Simulation summary

When the reaction O-[C3H9Si]* + Ru(EtCp)2 → O-Ru(EtCp)* + [C3H9Si]EtCp (Ru(EtCp)2 = bis(ethylcyclopentadienyl)ruthenium) at a full inhibitor layer of (dimethylamino)trimethylsilane (bound by SiMe3(NMe2) + H* → SiC3H9* + C2H7N; 2.5 per nm²), less one molecule per cell, on (101) surface of α-cristobalite SiO₂ with 4.9 single Si-OH groups per nm² (surface cell area 1.63 nm², p = 10 Pa) is calculated with transition-state theory on ωB97M-V//r2SCAN+rVV10 (remark: not checked against measurements; a higher saddle may lie on the way; from a constrained structure, not a true saddle; with estimated vibrations), the decadic logarithm of the rate coefficient in s⁻¹ for reaction out of the adsorbed state at 250 °C is -26.5.
We ran transition-state theory on rev-vdW-DF2//r2SCAN+rVV10 on the reaction N-H* + butanal → N-(butanal·H)* on amorphous Si₃N₄ surface with 4.3 NH₂ nm⁻² and 4.3 NH nm⁻² (surface cell area 1.16 nm², p = 10 Pa) (remark: this method missed its lab check on sticking probabilities; its edge-sharing tetrahedra may be unusually reactive; one patch of a glass that a learned potential made; the slab has a lower form; with estimated vibrations) and found that its decadic logarithm of the rate coefficient in s⁻¹ for reaction out of the adsorbed state at 250 °C is 4.9.
When the reaction MoO2Cl2 → MoO2Cl* + Cl* at a full inhibitor layer of 3-hexyne (bound by hexyne → C6H9* + ½ H2; 3.4 per nm²), less one molecule per cell, on pristine W(110) (surface cell area 1.48 nm², p = 10 Pa) is calculated with transition-state theory on optB88-vdW//r2SCAN+rVV10 (remark: not checked against measurements; an unconfirmed saddle; with estimated vibrations), the decadic logarithm of the rate coefficient in s⁻¹ for reaction out of the adsorbed state at 400 °C is 10.4.
When the reaction O-H* + Hf(MeCp)2Me2 → O-Hf(MeCp)2Me* + CH4 (Hf(MeCp)2Me2 = dimethylbis(methylcyclopentadienyl)hafnium) at a full inhibitor layer of butanethiol (bound by BuSH + OH* → C4H9S* + H2O; 3.3 per nm²) on amorphous HfO₂ with 6.7 OH/nm² (surface cell area 1.19 nm², p = 10 Pa) is calculated with transition-state theory on HSE06-D3(BJ)//r2SCAN+rVV10 (remark: not checked against measurements; a surface atom is drawn up, over an unknown barrier; an unconfirmed saddle; one patch of a glass that a learned potential made; with estimated vibrations), the decadic logarithm of the rate coefficient in s⁻¹ for reaction out of the adsorbed state at 250 °C is -9.4.
We ran transition-state theory on rev-vdW-DF2//r2SCAN+rVV10 on the reaction CoCp(CO)2 → Co(CO)2* + C5H5* (CoCp(CO)2 = dicarbonyl(cyclopentadienyl)cobalt) on amorphous Al₂O₃ with 7.2 OH/nm² (surface cell area 1.11 nm², p = 10 Pa) (remark: this method missed its lab check on sticking probabilities; a higher saddle may lie on the way; includes a surface proton's move; one patch of a glass that a learned potential made; other bonds change too; the saddle covers only part of the step; the slab has a lower form; with estimated vibrations) and found that its decadic logarithm of the rate coefficient in s⁻¹ for reaction out of the adsorbed state at 250 °C is -8.7.
When the reaction Ru(cymene)(chd) → C16H21Ru* + H* (by C-H scission; Ru(cymene)(chd) = (1,3-cyclohexadiene)(p-cymene)ruthenium) at a full inhibitor layer of acetic acid (bound by AcOH → C2H3O2* + ½ H2; 7.6 per nm²) on pristine Ru(0001) (surface cell area 1.57 nm², p = 10 Pa) is calculated with transition-state theory on optB88-vdW//r2SCAN+rVV10 (remark: not checked against measurements; from a constrained structure, not a true saddle; the inhibitors move aside, over an unknown barrier; with estimated vibrations), the decadic logarithm of the rate coefficient in s⁻¹ for reaction out of the adsorbed state at 250 °C is -32.2.